Na4CmO4 (space group C2/m) | DFT-HSE06 | calculated energy gap 1.79 eV
Y3Te2S (space group C2/m) | DFT-HSE06 | calculated energy gap 0.00 eV
KPbCrCl6 (space group P312) | DFT-HSE06 | calculated energy gap 3.39 eV
ordered Hf0.5Ti0.5O2 (space group I41/a) | DFT-r2SCAN | calculated energy gap 3.70 eV [experimental value: Hf0.5Ti0.5O2 (orthorhombic, Pbcn): optical gap = 3.42 eV (nanostructure, nanocrystalline sputtered film, allowed indirect transition, optical transmission)]
Na6FeBr2Cl6 (space group Fm-3m) | r2SCAN+U+rVV10 | calculated energy gap 3.30 eV
C7H10N2 (space group P21/c) | DFT-HSE06 | calculated energy gap 4.30 eV
Sr8Rh3RuO16 (space group I-4) | DFT-HSE06 | calculated energy gap 0.82 eV
K3Ag3ZnF8 (space group R-3m) | DFT-HSE06 | calculated energy gap 3.93 eV